Relaxed structures from a DFT study of an adlayer of OH on Al/Cu-terminated θ-CuAl2(101)

They can include metastable forms and reference structures, such as a clean host or a free molecule. Learned potentials proposed many of the starting structures, and made any amorphous part.

A slab (Al48Cu24HO), relaxed in rev-vdW-DF2 with the first 30 atoms held:
74
Lattice="12.0884 0 0 -3.0221 11.6434 0 0 0 22.5" pbc="T T F"
Al 3.979 2.763 6
Al 10.023 2.763 6
Al 0.957 6.644 6
Al 7.001 6.644 6
Al -2.065 10.525 6
Al 3.979 10.525 6
Cu 0 1.254 6.348
Cu 6.044 1.254 6.348
Cu 3.022 5.135 6.348
Cu 9.066 5.135 6.348
Cu 0 9.016 6.348
Cu 6.044 9.016 6.348
Al 0.957 3.626 6.696
Al 7.001 3.626 6.696
Al 3.979 7.507 6.696
Al 10.023 7.507 6.696
Al 0.957 11.388 6.696
Al 7.001 11.388 6.696
Al 2.065 1.235 7.896
Al 8.11 1.235 7.896
Al -0.957 5.116 7.896
Al 5.088 5.116 7.896
Al 2.065 8.997 7.896
Al 8.11 8.997 7.896
Cu 3.022 3.607 8.244
Cu 9.066 3.607 8.244
Cu 0 7.488 8.244
Cu 6.044 7.488 8.244
Cu 3.022 11.369 8.244
Cu 9.066 11.369 8.244
Al 5.084 2.09 8.592
Al 11.114 2.075 8.595
Al 2.059 5.957 8.608
Al 8.065 5.954 8.584
Al -0.977 9.846 8.592
Al 5.081 9.859 8.591
Al 10.023 7.44 9.745
Al 3.973 7.491 9.709
Al 0.967 11.334 9.748
Al 0.969 3.557 9.76
Al 7.013 3.567 9.794
Al 7.021 11.325 9.762
Cu 3.012 2.045 10.144
Cu 9.054 2.031 10.149
Cu -0.008 5.925 10.143
Cu 3.009 9.816 10.136
Cu 9.049 9.797 10.143
Cu 5.999 5.933 10.195
Al 0.956 0.496 10.507
Al 7.036 0.472 10.49
Al 10.07 4.341 10.5
Al 4.006 4.38 10.511
Al 0.953 8.28 10.494
Al 6.983 8.251 10.524
Al 8.132 5.883 11.534
Al 5.061 1.96 11.62
Al 11.085 1.985 11.662
Al 2.03 5.902 11.662
Al 5.008 9.722 11.714
Al -1.01 9.766 11.659
Cu 3.033 0.433 12.027
Cu 9.103 0.383 12.034
Cu 0.037 4.309 12.034
Cu 2.975 8.234 12.025
Cu 9.1 8.183 12.031
Cu 6.146 4.242 12.085
Al 1.663 2.514 12.346
Al -1.326 6.414 12.338
Al 4.693 6.603 12.294
Al 7.707 10.247 12.348
Al 1.66 10.318 12.347
Al 7.73 2.427 12.376
O 5.332 5.564 13.585
H 5.893 5.85 14.323

A slab (Al48Cu24HO), relaxed in rev-vdW-DF2 with the first 30 atoms held:
74
Lattice="12.0884 0 0 -3.0221 11.6434 0 0 0 22.5" pbc="T T F"
Al 3.979 2.763 6
Al 10.023 2.763 6
Al 0.957 6.644 6
Al 7.001 6.644 6
Al -2.065 10.525 6
Al 3.979 10.525 6
Cu 0 1.254 6.348
Cu 6.044 1.254 6.348
Cu 3.022 5.135 6.348
Cu 9.066 5.135 6.348
Cu 0 9.016 6.348
Cu 6.044 9.016 6.348
Al 0.957 3.626 6.696
Al 7.001 3.626 6.696
Al 3.979 7.507 6.696
Al 10.023 7.507 6.696
Al 0.957 11.388 6.696
Al 7.001 11.388 6.696
Al 2.065 1.235 7.896
Al 8.11 1.235 7.896
Al -0.957 5.116 7.896
Al 5.088 5.116 7.896
Al 2.065 8.997 7.896
Al 8.11 8.997 7.896
Cu 3.022 3.607 8.244
Cu 9.066 3.607 8.244
Cu 0 7.488 8.244
Cu 6.044 7.488 8.244
Cu 3.022 11.369 8.244
Cu 9.066 11.369 8.244
Al 5.076 2.087 8.59
Al 11.117 2.09 8.582
Al 2.034 5.957 8.581
Al 8.092 5.97 8.592
Al -0.99 9.83 8.608
Al 5.062 9.847 8.594
Al 7.014 3.583 9.749
Al 3.991 7.442 9.692
Al 0.94 11.338 9.72
Al 0.966 3.566 9.751
Al 10.017 7.453 9.766
Al 7.002 11.336 9.753
Cu 3.018 2.042 10.145
Cu 9.065 2.058 10.136
Cu -0.028 5.927 10.14
Cu 6.028 5.936 10.153
Cu 3.026 9.823 10.203
Cu 9.017 9.812 10.17
Al 0.998 0.49 10.519
Al 7.042 0.513 10.46
Al 4.001 4.366 10.495
Al 10.02 4.39 10.506
Al 0.928 8.3 10.526
Al 6.872 8.315 10.564
Al 11.123 2.007 11.63
Al 2 5.802 11.639
Al 8.06 5.895 11.64
Al 5.046 2.001 11.669
Al -0.966 9.794 11.695
Cu 3.006 8.046 11.892
Cu 9.127 0.485 12.021
Cu 0 4.312 12.034
Cu 6.068 4.301 12.027
Cu 9.056 8.211 12.038
Al 4.848 9.905 12.044
Cu 3.065 0.44 12.056
Al 1.693 2.554 12.344
Al 7.741 2.553 12.33
Al -1.363 6.43 12.339
Al 4.701 6.385 12.348
Al 2.053 10.766 12.324
Al 7.635 10.28 12.364
O 3.517 10.394 13.426
H 3.757 10.913 14.218

A slab (Al48Cu24HO), relaxed in rev-vdW-DF2 with the first 30 atoms held:
74
Lattice="12.0884 0 0 -3.0221 11.6434 0 0 0 22.5" pbc="T T F"
Al 3.979 2.763 6
Al 10.023 2.763 6
Al 0.957 6.644 6
Al 7.001 6.644 6
Al -2.065 10.525 6
Al 3.979 10.525 6
Cu 0 1.254 6.348
Cu 6.044 1.254 6.348
Cu 3.022 5.135 6.348
Cu 9.066 5.135 6.348
Cu 0 9.016 6.348
Cu 6.044 9.016 6.348
Al 0.957 3.626 6.696
Al 7.001 3.626 6.696
Al 3.979 7.507 6.696
Al 10.023 7.507 6.696
Al 0.957 11.388 6.696
Al 7.001 11.388 6.696
Al 2.065 1.235 7.896
Al 8.11 1.235 7.896
Al -0.957 5.116 7.896
Al 5.088 5.116 7.896
Al 2.065 8.997 7.896
Al 8.11 8.997 7.896
Cu 3.022 3.607 8.244
Cu 9.066 3.607 8.244
Cu 0 7.488 8.244
Cu 6.044 7.488 8.244
Cu 3.022 11.369 8.244
Cu 9.066 11.369 8.244
Al 5.059 2.078 8.593
Al 11.12 2.098 8.594
Al 2.038 5.961 8.594
Al 8.118 5.971 8.636
Al -0.981 9.848 8.583
Al 5.09 9.858 8.588
Al 6.998 3.568 9.735
Al 0.951 11.336 9.727
Al 0.958 3.581 9.78
Al 3.984 7.449 9.753
Al 10.066 7.477 9.823
Al 7.03 11.34 9.767
Cu 9.048 2.048 10.136
Cu 3.029 9.816 10.115
Cu 2.988 2.03 10.168
Cu 6.022 5.918 10.153
Cu -0.019 5.952 10.177
Cu 9.096 9.81 10.21
Al 0.985 8.318 10.445
Al 0.956 0.478 10.532
Al 6.993 0.526 10.495
Al 3.967 4.362 10.52
Al 10.02 4.403 10.51
Al 6.905 8.298 10.466
Al 5.027 1.978 11.664
Al 11.076 2.031 11.653
Al 8.077 5.814 11.707
Al 2.019 5.894 11.653
Al 5 9.808 11.692
Al -0.958 9.617 11.904
Cu 3.005 0.374 12.045
Cu 9.071 0.456 12.028
Cu 6.034 4.298 12.032
Cu 8.847 8.13 11.972
Cu 3.026 8.21 12.03
Cu -0.014 4.371 12.074
Al 1.63 2.526 12.345
Al 7.74 2.582 12.326
Al 4.677 6.414 12.337
Al 7.671 10.302 12.343
Al 1.806 10.424 12.271
Al -1.27 6.586 12.438
O -0.742 8.222 13.263
H 0.112 8.276 13.748

A slab (Al48Cu24HO), relaxed in rev-vdW-DF2 with the first 30 atoms held:
74
Lattice="12.0884 0 0 -3.0221 11.6434 0 0 0 22.5" pbc="T T F"
Al 3.979 2.763 6
Al 10.023 2.763 6
Al 0.957 6.644 6
Al 7.001 6.644 6
Al -2.065 10.525 6
Al 3.979 10.525 6
Cu 0 1.254 6.348
Cu 6.044 1.254 6.348
Cu 3.022 5.135 6.348
Cu 9.066 5.135 6.348
Cu 0 9.016 6.348
Cu 6.044 9.016 6.348
Al 0.957 3.626 6.696
Al 7.001 3.626 6.696
Al 3.979 7.507 6.696
Al 10.023 7.507 6.696
Al 0.957 11.388 6.696
Al 7.001 11.388 6.696
Al 2.065 1.235 7.896
Al 8.11 1.235 7.896
Al -0.957 5.116 7.896
Al 5.088 5.116 7.896
Al 2.065 8.997 7.896
Al 8.11 8.997 7.896
Cu 3.022 3.607 8.244
Cu 9.066 3.607 8.244
Cu 0 7.488 8.244
Cu 6.044 7.488 8.244
Cu 3.022 11.369 8.244
Cu 9.066 11.369 8.244
Al 5.077 2.098 8.592
Al 11.103 2.078 8.59
Al 2.074 5.97 8.628
Al 8.079 5.961 8.594
Al 5.064 9.848 8.584
Al -0.958 9.861 8.582
Al 0.954 3.565 9.734
Al 6.999 11.34 9.729
Al 7.003 3.582 9.781
Al 10.032 7.442 9.75
Al 4.011 7.472 9.813
Al 0.985 11.335 9.762
Cu 3.006 2.043 10.132
Cu 9.075 9.814 10.118
Cu 9.034 2.035 10.164
Cu -0.009 5.921 10.154
Cu 6.024 5.953 10.182
Cu 3.052 9.805 10.21
Al 0.946 0.527 10.495
Al 7.01 0.467 10.537
Al 3.985 4.384 10.499
Al 10.016 4.367 10.514
Al 0.866 8.304 10.463
Al 7.029 8.302 10.463
Al 5.038 2.018 11.649
Al 11.077 1.988 11.663
Al 2.038 5.803 11.702
Al 8.065 5.891 11.655
Al -1.036 9.815 11.685
Al 5.108 9.67 11.811
Cu 9.07 0.393 12.047
Cu 3.02 0.462 12.027
Cu -0.005 4.299 12.028
Cu 2.779 8.131 11.992
Cu 9.093 8.204 12.02
Cu 6.037 4.352 12.072
Al 7.685 2.523 12.346
Al 1.702 2.586 12.322
Al -1.365 6.4 12.34
Al 1.625 10.319 12.338
Al 7.829 10.391 12.278
Al 4.736 6.518 12.403
O 5.09 8.261 13.164
H 5.099 8.427 14.127

A slab (Al48Cu24H3O3), relaxed in rev-vdW-DF2 with the first 30 atoms held:
78
Lattice="12.0884 0 0 -3.0221 11.6434 0 0 0 22.5" pbc="T T F"
Al 3.979 2.763 6
Al 10.023 2.763 6
Al 0.957 6.644 6
Al 7.001 6.644 6
Al -2.065 10.525 6
Al 3.979 10.525 6
Cu 0 1.254 6.348
Cu 6.044 1.254 6.348
Cu 3.022 5.135 6.348
Cu 9.066 5.135 6.348
Cu 0 9.016 6.348
Cu 6.044 9.016 6.348
Al 0.957 3.626 6.696
Al 7.001 3.626 6.696
Al 3.979 7.507 6.696
Al 10.023 7.507 6.696
Al 0.957 11.388 6.696
Al 7.001 11.388 6.696
Al 2.065 1.235 7.896
Al 8.11 1.235 7.896
Al -0.957 5.116 7.896
Al 5.088 5.116 7.896
Al 2.065 8.997 7.896
Al 8.11 8.997 7.896
Cu 3.022 3.607 8.244
Cu 9.066 3.607 8.244
Cu 0 7.488 8.244
Cu 6.044 7.488 8.244
Cu 3.022 11.369 8.244
Cu 9.066 11.369 8.244
Al 5.099 2.115 8.596
Al 11.099 2.075 8.59
Al 2.077 5.964 8.633
Al 8.04 5.952 8.59
Al 5.047 9.843 8.592
Al -0.967 9.857 8.588
Al 0.959 3.55 9.732
Al 10.016 7.425 9.738
Al 7.006 11.343 9.722
Al 0.961 11.37 9.708
Al 7.006 3.592 9.818
Al 3.985 7.497 9.77
Cu 3.014 2.04 10.123
Cu -0.014 5.913 10.136
Cu 9.074 9.81 10.118
Cu 9.029 2.03 10.151
Cu 3.018 9.811 10.239
Cu 5.979 5.981 10.257
Al 0.789 8.377 10.415
Al 7.02 0.448 10.542
Al 0.952 0.533 10.496
Al 4.04 4.345 10.491
Al 10.034 4.347 10.502
Al 7.022 8.297 10.482
Al 8.119 5.902 11.559
Al 5.035 1.944 11.682
Al 11.079 1.984 11.67
Al 2.024 5.72 11.66
Al 5.145 9.742 11.73
Al -1.025 9.864 11.746
Cu 2.628 8.038 11.93
Cu 9.118 0.402 12.037
Cu 2.994 0.486 12.037
Cu -0.022 4.287 12.025
Cu 9.127 8.213 12.021
Cu 6.111 4.25 12.104
Al 1.71 2.603 12.331
Al -1.334 6.409 12.329
Al 7.86 10.396 12.279
Al 1.776 10.576 12.306
Al 7.716 2.439 12.38
Al 4.738 6.763 12.359
O 4.953 8.48 13.166
O 5.193 5.548 13.573
O 2.432 9.601 13.672
H 4.225 8.759 13.774
H 5.719 5.768 14.359
H 1.84 9.415 14.422

A slab (Al48Cu24H3O3), relaxed in rev-vdW-DF2 with the first 30 atoms held:
78
Lattice="12.0884 0 0 -3.0221 11.6434 0 0 0 22.5" pbc="T T F"
Al 3.979 2.763 6
Al 10.023 2.763 6
Al 0.957 6.644 6
Al 7.001 6.644 6
Al -2.065 10.525 6
Al 3.979 10.525 6
Cu 0 1.254 6.348
Cu 6.044 1.254 6.348
Cu 3.022 5.135 6.348
Cu 9.066 5.135 6.348
Cu 0 9.016 6.348
Cu 6.044 9.016 6.348
Al 0.957 3.626 6.696
Al 7.001 3.626 6.696
Al 3.979 7.507 6.696
Al 10.023 7.507 6.696
Al 0.957 11.388 6.696
Al 7.001 11.388 6.696
Al 2.065 1.235 7.896
Al 8.11 1.235 7.896
Al -0.957 5.116 7.896
Al 5.088 5.116 7.896
Al 2.065 8.997 7.896
Al 8.11 8.997 7.896
Cu 3.022 3.607 8.244
Cu 9.066 3.607 8.244
Cu 0 7.488 8.244
Cu 6.044 7.488 8.244
Cu 3.022 11.369 8.244
Cu 9.066 11.369 8.244
Al 5.066 2.096 8.579
Al 11.123 2.111 8.596
Al 2.065 5.947 8.586
Al 8.097 5.963 8.617
Al -1.006 9.84 8.573
Al 5.063 9.85 8.613
Al 7.001 3.569 9.736
Al 10.048 7.467 9.742
Al 0.899 11.347 9.693
Al 7.029 11.356 9.744
Al 0.96 3.606 9.775
Al 4.022 7.45 9.784
Cu 3 2.054 10.145
Cu 9.053 2.051 10.128
Cu 6.009 5.899 10.157
Cu -0.018 5.959 10.181
Cu 2.982 9.85 10.208
Cu 9.131 9.825 10.275
Al 1.226 8.12 10.354
Al 0.953 0.544 10.468
Al 7.007 0.539 10.517
Al 3.995 4.346 10.505
Al 10.022 4.428 10.509
Al 6.926 8.273 10.471
Al 5.112 9.839 11.639
Al 5.015 1.98 11.721
Al 11.064 2.055 11.681
Al 2.047 5.811 11.707
Al 8.05 5.751 11.723
Cu 8.877 8.023 11.885
Cu 2.962 0.466 12.016
Cu 9.115 0.475 12.038
Cu 6.041 4.249 12.044
Cu -0.029 4.411 12.092
Cu 3.131 8.145 12.07
Al 1.626 2.575 12.332
Al 7.798 2.597 12.341
Al 1.938 10.825 12.271
Al 4.718 6.333 12.38
Al -1.106 6.807 12.391
Al -1.379 10.07 12.392
Al 7.849 10.484 12.369
O -0.473 8.543 12.998
H 0.437 8.721 13.368
O 2.074 9.528 13.529
O 9.287 10.483 13.593
H -2.689 11.185 14.264
H 2.459 9.662 14.412

A slab (Al48Cu24H3O3), relaxed in rev-vdW-DF2 with the first 30 atoms held:
78
Lattice="12.0884 0 0 -3.0221 11.6434 0 0 0 22.5" pbc="T T F"
Al 3.979 2.763 6
Al 10.023 2.763 6
Al 0.957 6.644 6
Al 7.001 6.644 6
Al -2.065 10.525 6
Al 3.979 10.525 6
Cu 0 1.254 6.348
Cu 6.044 1.254 6.348
Cu 3.022 5.135 6.348
Cu 9.066 5.135 6.348
Cu 0 9.016 6.348
Cu 6.044 9.016 6.348
Al 0.957 3.626 6.696
Al 7.001 3.626 6.696
Al 3.979 7.507 6.696
Al 10.023 7.507 6.696
Al 0.957 11.388 6.696
Al 7.001 11.388 6.696
Al 2.065 1.235 7.896
Al 8.11 1.235 7.896
Al -0.957 5.116 7.896
Al 5.088 5.116 7.896
Al 2.065 8.997 7.896
Al 8.11 8.997 7.896
Cu 3.022 3.607 8.244
Cu 9.066 3.607 8.244
Cu 0 7.488 8.244
Cu 6.044 7.488 8.244
Cu 3.022 11.369 8.244
Cu 9.066 11.369 8.244
Al 5.097 2.084 8.629
Al 11.06 2.072 8.596
Al 2.058 5.973 8.587
Al 8.069 5.96 8.592
Al -0.988 9.839 8.589
Al 5.099 9.877 8.594
Al 0.953 3.545 9.738
Al 3.982 7.486 9.706
Al 10.028 7.462 9.719
Al 0.96 11.313 9.733
Al 7.004 3.61 9.777
Al 7.004 11.356 9.818
Cu 3.006 2.032 10.136
Cu 0.014 5.933 10.118
Cu 3.014 9.801 10.12
Cu 6.042 5.927 10.239
Cu 9.03 9.795 10.151
Cu 9.003 2.107 10.269
Al 3.832 4.484 10.42
Al 0.959 0.471 10.507
Al 7.058 0.465 10.483
Al 10.054 4.42 10.476
Al 7.021 8.212 10.537
Al 0.954 8.295 10.496
Al 5.049 1.852 11.648
Al 11.133 2.026 11.582
Al 8.171 5.868 11.715
Al 2.013 5.98 11.736
Al -1.008 9.749 11.667
Al 5.036 9.708 11.675
Cu 3.002 0.41 12.024
Cu 5.663 4.165 11.959
Cu 0.067 4.338 12.017
Cu 2.996 8.25 12.035
Cu 9.12 8.167 12.035
Cu 9.125 0.361 12.102
Al 1.686 2.529 12.332
Al -1.201 6.522 12.277
Al 4.818 6.717 12.303
Al 1.705 10.362 12.327
Al 7.777 2.873 12.366
Al 7.716 10.2 12.38
O 7.999 4.6 13.139
O 8.281 1.678 13.583
O 5.465 5.731 13.665
H 7.318 4.874 13.798
H 7.667 1.271 14.216
H 4.871 5.555 14.415

A slab (Al48Cu24H3O3), relaxed in rev-vdW-DF2 with the first 30 atoms held:
78
Lattice="12.0884 0 0 -3.0221 11.6434 0 0 0 22.5" pbc="T T F"
Al 3.979 2.763 6
Al 10.023 2.763 6
Al 0.957 6.644 6
Al 7.001 6.644 6
Al -2.065 10.525 6
Al 3.979 10.525 6
Cu 0 1.254 6.348
Cu 6.044 1.254 6.348
Cu 3.022 5.135 6.348
Cu 9.066 5.135 6.348
Cu 0 9.016 6.348
Cu 6.044 9.016 6.348
Al 0.957 3.626 6.696
Al 7.001 3.626 6.696
Al 3.979 7.507 6.696
Al 10.023 7.507 6.696
Al 0.957 11.388 6.696
Al 7.001 11.388 6.696
Al 2.065 1.235 7.896
Al 8.11 1.235 7.896
Al -0.957 5.116 7.896
Al 5.088 5.116 7.896
Al 2.065 8.997 7.896
Al 8.11 8.997 7.896
Cu 3.022 3.607 8.244
Cu 9.066 3.607 8.244
Cu 0 7.488 8.244
Cu 6.044 7.488 8.244
Cu 3.022 11.369 8.244
Cu 9.066 11.369 8.244
Al 5.063 2.08 8.594
Al 11.101 2.104 8.589
Al 2.04 5.948 8.594
Al 8.102 5.974 8.616
Al -0.988 9.847 8.589
Al 5.119 9.873 8.607
Al 6.966 3.59 9.696
Al 10.04 7.467 9.728
Al 0.944 11.323 9.733
Al 0.954 3.595 9.772
Al 3.999 7.459 9.755
Al 7.045 11.374 9.792
Cu 6.006 5.921 10.148
Cu 3.043 9.819 10.102
Cu 3.008 2.046 10.16
Cu 9.03 2.069 10.189
Cu -0.03 5.961 10.184
Cu 9.117 9.814 10.273
Al 1.16 8.195 10.369
Al 1.019 0.478 10.476
Al 7.054 0.529 10.497
Al 3.944 4.392 10.519
Al 9.992 4.428 10.537
Al 6.866 8.319 10.463
Al 11.152 2.052 11.55
Al 5.077 2.011 11.661
Al 2.018 5.902 11.727
Al 7.998 5.758 11.792
Al 5.036 9.804 11.762
Cu 8.826 8.011 11.863
Cu 3.057 0.395 12.035
Cu 5.947 4.322 12.04
Cu 9.167 0.408 12.093
Cu 0.001 4.398 12.081
Cu 3.003 8.273 12.076
Al 1.669 2.543 12.329
Al 7.914 2.961 12.274
Al 4.683 6.475 12.345
Al 2.046 10.672 12.283
Al -1.207 6.725 12.37
Al -1.373 10.035 12.388
Al 7.852 10.385 12.415
O -0.546 8.457 12.989
H 0.42 8.54 13.202
O 8.525 1.889 13.555
O 9.321 10.45 13.607
H 7.987 1.639 14.326
H -2.651 11.163 14.265

A slab (Al48Cu24H6O6), relaxed in rev-vdW-DF2 with the first 30 atoms held:
84
Lattice="12.0884 0 0 -3.0221 11.6434 0 0 0 22.5" pbc="T T F"
Al 3.979 2.763 6
Al 10.023 2.763 6
Al 0.957 6.644 6
Al 7.001 6.644 6
Al -2.065 10.525 6
Al 3.979 10.525 6
Cu 0 1.254 6.348
Cu 6.044 1.254 6.348
Cu 3.022 5.135 6.348
Cu 9.066 5.135 6.348
Cu 0 9.016 6.348
Cu 6.044 9.016 6.348
Al 0.957 3.626 6.696
Al 7.001 3.626 6.696
Al 3.979 7.507 6.696
Al 10.023 7.507 6.696
Al 0.957 11.388 6.696
Al 7.001 11.388 6.696
Al 2.065 1.235 7.896
Al 8.11 1.235 7.896
Al -0.957 5.116 7.896
Al 5.088 5.116 7.896
Al 2.065 8.997 7.896
Al 8.11 8.997 7.896
Cu 3.022 3.607 8.244
Cu 9.066 3.607 8.244
Cu 0 7.488 8.244
Cu 6.044 7.488 8.244
Cu 3.022 11.369 8.244
Cu 9.066 11.369 8.244
Al 5.075 2.084 8.6
Al 11.106 2.104 8.596
Al 2.002 5.919 8.586
Al 8.094 5.993 8.626
Al -1.003 9.843 8.594
Al 5.074 9.874 8.561
Al 6.968 3.637 9.702
Al 3.944 7.472 9.681
Al 10.031 7.482 9.713
Al 0.955 11.319 9.728
Al 7.031 11.355 9.736
Al 0.964 3.585 9.806
Cu 3.005 2.02 10.137
Cu 9.022 2.069 10.192
Cu -0.053 5.975 10.234
Cu 6.005 5.99 10.223
Cu 3.058 9.856 10.213
Al 1.104 8.222 10.338
Cu 9.065 9.811 10.268
Al 7.07 0.508 10.44
Al 1.058 0.443 10.463
Al 4.011 4.368 10.478
Al 10.105 4.35 10.495
Al 6.67 8.468 10.464
Al 11.185 1.979 11.543
Al 5.026 1.987 11.643
Al 2.116 5.895 11.585
Al 8.093 5.644 11.659
Cu 8.667 7.988 11.798
Cu 9.227 0.402 12
Cu 2.872 8.229 12.014
Cu 3.112 0.356 12.055
Cu 0.127 4.283 12.106
Cu 5.984 4.29 12.067
Al 7.7 2.639 12.286
Al -1.303 6.845 12.306
Al 4.86 6.913 12.309
Al 4.824 9.89 12.262
Al 1.725 2.424 12.361
Al -1.452 10.099 12.374
Al 7.741 10.285 12.449
Al 2.151 10.771 12.457
O -0.641 8.509 12.947
H 0.342 8.584 13.084
O -0.834 5.617 13.518
O 3.691 10.803 13.531
O 5.405 5.774 13.567
O 9.244 10.446 13.604
O 8.09 1.577 13.69
H 7.091 0.028 13.837
H -2.744 11.213 14.202
H 4.821 5.518 14.3
H -0.373 5.849 14.339
H 8.713 1.86 14.38

A slab (Al48Cu24H6O6), relaxed in rev-vdW-DF2 with the first 30 atoms held:
84
Lattice="12.0884 0 0 -3.0221 11.6434 0 0 0 22.5" pbc="T T F"
Al 3.979 2.763 6
Al 10.023 2.763 6
Al 0.957 6.644 6
Al 7.001 6.644 6
Al -2.065 10.525 6
Al 3.979 10.525 6
Cu 0 1.254 6.348
Cu 6.044 1.254 6.348
Cu 3.022 5.135 6.348
Cu 9.066 5.135 6.348
Cu 0 9.016 6.348
Cu 6.044 9.016 6.348
Al 0.957 3.626 6.696
Al 7.001 3.626 6.696
Al 3.979 7.507 6.696
Al 10.023 7.507 6.696
Al 0.957 11.388 6.696
Al 7.001 11.388 6.696
Al 2.065 1.235 7.896
Al 8.11 1.235 7.896
Al -0.957 5.116 7.896
Al 5.088 5.116 7.896
Al 2.065 8.997 7.896
Al 8.11 8.997 7.896
Cu 3.022 3.607 8.244
Cu 9.066 3.607 8.244
Cu 0 7.488 8.244
Cu 6.044 7.488 8.244
Cu 3.022 11.369 8.244
Cu 9.066 11.369 8.244
Al -0.996 9.875 8.536
Al 5.055 2.116 8.591
Al 11.12 2.107 8.605
Al 8.059 5.936 8.624
Al 2.06 5.991 8.638
Al 5.065 9.854 8.593
Al 0.928 3.663 9.728
Al 3.974 7.505 9.73
Al 0.967 11.384 9.694
Al 6.982 3.61 9.793
Al 10.017 7.487 9.775
Al 7.02 11.338 9.754
Cu 9.032 2.04 10.135
Cu 2.945 2.066 10.215
Cu -0.019 6.035 10.232
Cu 5.948 5.991 10.256
Al 6.999 8.324 10.332
Al 0.704 8.567 10.334
Cu 3.063 9.836 10.271
Cu 9.157 9.866 10.282
Al 7.07 0.492 10.462
Al 0.946 0.582 10.457
Al 3.958 4.384 10.533
Al 10.002 4.418 10.472
Al 5.081 1.969 11.559
Al 8.098 5.853 11.642
Al 11.022 2.071 11.675
Al 1.958 5.664 11.834
Cu 2.54 8.037 11.836
Cu 3.098 0.342 11.994
Cu 8.756 8.188 11.962
Cu 9.145 0.416 12.051
Cu 6.086 4.273 12.099
Cu -0.178 4.424 12.09
Al 1.556 2.717 12.306
Al 4.652 6.866 12.334
Al 7.744 2.481 12.356
Al -1.33 6.706 12.425
Al -1.272 9.88 12.446
Al 4.649 10.141 12.379
Al 1.822 10.451 12.411
Al 8.109 10.733 12.47
O 5.34 8.517 12.97
H 6.312 8.526 13.171
O -0.69 8.286 13.314
H 0.294 8.291 13.441
O 5.268 5.676 13.52
O 3.281 10.559 13.613
O -2.466 10.808 13.59
O 1.935 1.613 13.677
H 0.917 0.05 13.87
H 3.421 11.352 14.167
H 4.735 5.358 14.266
H 2.532 1.875 14.398

A slab (Al48Cu24H6O6), relaxed in rev-vdW-DF2 with the first 30 atoms held:
84
Lattice="12.0884 0 0 -3.0221 11.6434 0 0 0 22.5" pbc="T T F"
Al 3.979 2.763 6
Al 10.023 2.763 6
Al 0.957 6.644 6
Al 7.001 6.644 6
Al -2.065 10.525 6
Al 3.979 10.525 6
Cu 0 1.254 6.348
Cu 6.044 1.254 6.348
Cu 3.022 5.135 6.348
Cu 9.066 5.135 6.348
Cu 0 9.016 6.348
Cu 6.044 9.016 6.348
Al 0.957 3.626 6.696
Al 7.001 3.626 6.696
Al 3.979 7.507 6.696
Al 10.023 7.507 6.696
Al 0.957 11.388 6.696
Al 7.001 11.388 6.696
Al 2.065 1.235 7.896
Al 8.11 1.235 7.896
Al -0.957 5.116 7.896
Al 5.088 5.116 7.896
Al 2.065 8.997 7.896
Al 8.11 8.997 7.896
Cu 3.022 3.607 8.244
Cu 9.066 3.607 8.244
Cu 0 7.488 8.244
Cu 6.044 7.488 8.244
Cu 3.022 11.369 8.244
Cu 9.066 11.369 8.244
Al -0.998 9.877 8.532
Al 5.056 2.117 8.591
Al 11.12 2.104 8.607
Al 8.057 5.933 8.621
Al 2.061 5.992 8.645
Al 5.067 9.857 8.592
Al 0.926 3.663 9.726
Al 3.978 7.511 9.725
Al 0.963 11.389 9.694
Al 6.984 3.608 9.795
Al 10.011 7.485 9.777
Al 7.025 11.335 9.759
Cu 9.031 2.036 10.137
Cu 2.946 2.067 10.216
Cu -0.02 6.037 10.232
Cu 5.943 5.986 10.249
Al 6.996 8.323 10.329
Al 0.684 8.582 10.335
Cu 3.059 9.836 10.268
Cu 9.161 9.863 10.285
Al 7.071 0.487 10.466
Al 0.945 0.583 10.46
Al 3.958 4.382 10.539
Al 10.007 4.412 10.466
Al 5.084 1.968 11.558
Al 8.103 5.848 11.627
Al 11.019 2.065 11.681
Al 1.952 5.661 11.84
Cu 2.531 8.035 11.82
Cu 3.096 0.347 12.002
Cu 8.741 8.185 11.971
Cu 9.142 0.404 12.054
Cu 6.096 4.279 12.103
Cu -0.183 4.424 12.092
Al 1.552 2.719 12.305
Al 4.629 6.854 12.337
Al 7.746 2.478 12.356
Al -1.335 6.704 12.425
Al -1.273 9.877 12.445
Al 4.648 10.117 12.38
Al 1.82 10.454 12.403
Al 8.1 10.712 12.48
O 5.343 8.492 12.994
H 6.335 8.512 13.089
O -0.698 8.283 13.32
O 5.144 5.612 13.518
H 0.284 8.284 13.451
O 3.278 10.541 13.609
O -2.467 10.805 13.592
O 1.953 1.618 13.672
H 0.913 0.045 13.876
H 3.418 11.326 14.173
H 5.615 5.839 14.336
H 2.56 1.9 14.377
